Calculated properties

With DFT (PBEsol), we obtain for Ba2PdCu [R3m] a density of states within about 0.2 eV of the Fermi level of 0.905 states/eV per atom, a shear modulus (Hill average) of 7.42 GPa, a Young's modulus (Hill average) of 19.73 GPa, an elastic constant C11 of 48.30 GPa, an elastic constant C12 of 22.41 GPa and an elastic constant C13 of 6.96 GPa.
Calculations on Ba2PtAu [Amm2] with optB88-vdW yield a density of states within about 0.2 eV of the Fermi level of 0.514 states/eV per atom and a mean Fermi velocity of 5.491 10⁵ m/s.
With SOGGA, we obtain for Hf₄PtZn [P4/mmm] a density of states within about 0.2 eV of the Fermi level of 0.654 states/eV per atom.
With MS0, we obtain for Sc₃NiCu₂ [P4/mmm] a density of states within about 0.2 eV of the Fermi level of 0.665 states/eV per atom.
With HSE06+D3(BJ), we obtain for TiVS4 [P2/m] a density of states within about 0.2 eV of the Fermi level of 0.081 states/eV per atom, a spin polarisation near the Fermi level of 61.75 % and a largest spin moment on one atom of 1.070 μB.
Calculations on Ta₂Al₃Pb [Fmmm] with HSE06 hybrid DFT yield a density of states within about 0.2 eV of the Fermi level of 0.216 states/eV per atom, a shear modulus (Hill average) of 48.58 GPa, a Young's modulus (Hill average) of 126.1 GPa, a Poisson's ratio (Hill average) of 0.298, a longitudinal speed of sound in a polycrystal of 4.558 km/s and a transverse speed of sound in a polycrystal of 2.444 km/s.
With DFT-LDA, we obtain for V6RhPd [Pm-3] a density of states within about 0.2 eV of the Fermi level of 1.125 states/eV per atom.
With HSE06+D3(BJ), we obtain for ZrPt₂SSe₅ [P3m1] (+2.25% [0001] uniaxial strain, lateral dimensions fixed) a density of states within about 0.2 eV of the Fermi level of 0.089 states/eV per atom, an energy relative to the unstrained cell of 1.584 meV/atom and a uniaxial stress, positive in tension of 1.093 GPa.
Calculations on Fe₄HfSi₃ [P4/mmm] ((001) biaxial strain, ε = -1%) with SCAN (remark: doubtful: the average over energy may be far from the value at the Fermi level itself, and can even change the other way) yield a density of states within about 0.2 eV of the Fermi level of 0.256 states/eV per atom.
With WC+SOC, we obtain for Mg2HfIn [P4/mmm] a density of states within about 0.2 eV of the Fermi level of 0.447 states/eV per atom and a mean Fermi velocity of 4.882 10⁵ m/s.
With DFT-LDA, we obtain for TiVS₂Te₂ [P6̄m2] a density of states within about 0.2 eV of the Fermi level of 1.003 states/eV per atom, a spin polarisation near the Fermi level of 8.33 % and a largest spin moment on one atom of 0.578 μB.
With DFT (PBEsol), we obtain for Ca₄Pt [P2/m] a density of states within about 0.2 eV of the Fermi level of 0.670 states/eV per atom, a shear modulus (Hill average) of 7.98 GPa, a Young's modulus (Hill average) of 21.18 GPa, a Poisson's ratio (Hill average) of 0.328, a longitudinal speed of sound in a polycrystal of 3.050 km/s and a transverse speed of sound in a polycrystal of 1.544 km/s.
With LDA (VWN), we obtain for tantalum tetraboride [P6₃/mmc] a density of states within about 0.2 eV of the Fermi level of 0.267 states/eV per atom.
With BEEF-vdW, we obtain for diindium selenide [P3̄m1] a density of states within about 0.2 eV of the Fermi level of 0.179 states/eV per atom and a mean Fermi velocity of 5.711 10⁵ m/s.
Calculations on SrPtP [P6̄m2] with HISS yield a density of states within about 0.2 eV of the Fermi level of 0.343 states/eV per atom and a mean Fermi velocity of 7.753 10⁵ m/s.
Calculations on BiIn2SbTe6 [Cm] (+4.5% shear strain between [100] and [010]) with DFT-LDA (remark: doubtful: the k-mesh, or the interpolation on it, may be too coarse) yield a density of states within about 0.2 eV of the Fermi level of 0.124 states/eV per atom.
With r2SCAN meta-GGA, we obtain for Ni₂CuAl₅ [Pm] a density of states within about 0.2 eV of the Fermi level of 0.352 states/eV per atom.
Calculations on Ba₂In₃Sn [Cm] with DFT (PBEsol) (remark: doubtful: this method may have relaxed the cell to another structure than the given one) yield a density of states within about 0.2 eV of the Fermi level of 0.507 states/eV per atom, a Drude plasma energy (mean over directions) of 2.529 eV and a resistivity times mean free path, ρλ (mean over directions) of 32.63 10⁻¹⁶ Ω m².
With r2SCAN meta-GGA, we obtain for HfZrLiZn [P4mm] a density of states within about 0.2 eV of the Fermi level of 0.969 states/eV per atom, a mean Fermi velocity of 2.463 10⁵ m/s, a Drude plasma energy (mean over directions) of 3.625 eV, a Drude plasma energy (in the basal plane) of 3.495 eV, a Drude plasma energy (along c) of 3.873 eV and a resistivity times mean free path, ρλ (mean over directions) of 12.11 10⁻¹⁶ Ω m².
Calculations on copper selenophosphate [P4̄3m] with r2SCAN+SOC yield a density of states within about 0.2 eV of the Fermi level of 0.305 states/eV per atom.
With r2SCAN+rVV10, we obtain for CsKIn₂Pb₂ [P4mm] (remark: doubtful) a density of states within about 0.2 eV of the Fermi level of 0.175 states/eV per atom.
With optPBE-vdW, we obtain for InHgBi₂As₂ [Pm] a density of states within about 0.2 eV of the Fermi level of 0.449 states/eV per atom.
Calculations on HfZrN₂ [P3̄m1] with LDA (VWN) yield a density of states within about 0.2 eV of the Fermi level of 0.285 states/eV per atom.
With OFR2, we obtain for ditungsten nitride [P6₃/mmc] (under biaxial strain of +1.6% in the (0001) plane, other dimensions fixed) a density of states within about 0.2 eV of the Fermi level of 0.666 states/eV per atom, an energy relative to the unstrained cell of 15.66 meV/atom and a mean in-plane stress, positive in tension of 12.90 GPa.
Calculations on BaAsF [Cmcm] with rev-vdW-DF2 (remark: doubtful) yield a density of states within about 0.2 eV of the Fermi level of 0.172 states/eV per atom.
Calculations on MnP-type nickel monosilicide [Pnma] ([100] axis strained uniaxially by +2%) with DFT (PBEsol) yield a density of states within about 0.2 eV of the Fermi level of 0.250 states/eV per atom, an energy relative to the unstrained cell of 2.675 meV/atom and a uniaxial stress, positive in tension of 3.691 GPa.
With DFT (PBEsol), we obtain for NbCo₃Al₂ [P4/mmm] (at 10 GPa) a density of states within about 0.2 eV of the Fermi level of 0.487 states/eV per atom.
With rVV10, we obtain for Ta₂Co [I4/mcm] a density of states within about 0.2 eV of the Fermi level of 0.881 states/eV per atom.
Calculations on TiMn₂Ga [Fm3̄m] ((001) biaxial strain, ε = -1.2%) with MGGAC (remark: doubtful) yield a density of states within about 0.2 eV of the Fermi level of 0.686 states/eV per atom, a mean Fermi velocity of 4.257 10⁵ m/s, a spin polarisation near the Fermi level of -29.95 % and a largest spin moment on one atom of 3.351 μB.
With rVV10, we obtain for ZrV₂S₅Se [Cm] a density of states within about 0.2 eV of the Fermi level of 0.454 states/eV per atom, a spin polarisation near the Fermi level of 75.33 %, a shear modulus (Hill average) of 22.42 GPa, a Young's modulus (Hill average) of 56.44 GPa, a largest spin moment on one atom of 1.000 μB and a Poisson's ratio (Hill average) of 0.259.
With rVV10, we obtain for As₂STeSe [P2/m] (at the lattice parameters of Sb₂STeSe) a density of states within about 0.2 eV of the Fermi level of 0.202 states/eV per atom.
Calculations on Ta₅As₂P₃ [P6̄m2] with r2SCAN meta-GGA yield a density of states within about 0.2 eV of the Fermi level of 0.138 states/eV per atom.